Within PBE, Pb2SSe in R-3m is found to have an atomic volume of 29 Å^3/atom.